| compound | case | theory | remark | result |
|---|---|---|---|---|
| SiOCH model surface of methylated a-SiO₂ (2.8 Si-CH₃/nm², 1.4 OH/nm²) | reaction CH3O3S* + H2 → MeSO3H + H* at a full inhibitor layer of methanesulfonic acid (bound by MeSO3H + OH* → CH3SO3* + H2O; 0.7 per nm²), 1.45 nm² cell, gas at 10 Pa | transition-state theory on HSE06-D3(BJ)//r2SCAN+rVV10 | r2SCAN+rVV10 missed its lab check on layers' densities and losses; one patch of a glass that a learned potential made; the slab may have a lower form | log10(r_net / s⁻¹) per site at 150 °C, competing reactions neglected -18.5; log10(r_net / s⁻¹) per site at 250 °C, competing reactions neglected -14.6; log10(r_net / s⁻¹) per site at 350 °C, competing reactions neglected -12.0; log10(r_net / s⁻¹) per site at 450 °C, competing reactions neglected -10.0 |
| β-Si₃N₄(0001) with Cl and NH coverages of 6.0 and 6.0 nm⁻² | reaction Mo(CO)6 → Mo(CO)5* + CO, 1.50 nm² cell, gas at 10 Pa | transition-state theory on optB88-vdW//r2SCAN+rVV10 | r2SCAN+rVV10 missed its lab check on sticking probabilities | log10(r_net / s⁻¹) per site at 150 °C, competing reactions neglected -12.2; log10(r_net / s⁻¹) per site at 250 °C, competing reactions neglected -9.8; log10(r_net / s⁻¹) per site at 350 °C, competing reactions neglected -8.0; log10(r_net / s⁻¹) per site at 450 °C, competing reactions neglected -6.8 |
| bare Ru(0001) | reaction [C4H11O3P]* + Ru(dmbd)(CO)3 → [C4H11O3P]Ru(dmbd)(CO)2* + CO (Ru(dmbd)(CO)3 = tricarbonyl(2,3-dimethylbutadiene)ruthenium) at a full inhibitor layer of butylphosphonic acid (bound by BuPO3H2 → PC4H10O3* + ½ H2; 5.7 per nm²), 1.57 nm² cell, gas at 10 Pa | transition-state theory on rev-vdW-DF2//r2SCAN+rVV10 | not checked against measurements; from a constrained structure, not a true saddle; the final products' energy is unknown; the reference layer relaxed to a lower form; with estimated vibrations | log10(r_net / s⁻¹) per site at 150 °C, competing reactions neglected -83.0; log10(r_net / s⁻¹) per site at 250 °C, competing reactions neglected -67.7; log10(r_net / s⁻¹) per site at 350 °C, competing reactions neglected -57.3 |